DFT results

DFT-PBEsol gives a (110)-oriented film of GdCu$_2$In (≈9-Å-thick layer) a lattice parameter a of 4.647 angstrom, a b of 6.572 angstrom, an average distance from each atom to its closest neighbor of 2.753 angstrom and a separation of the outermost nuclei along the surface normal of 7.545 angstrom.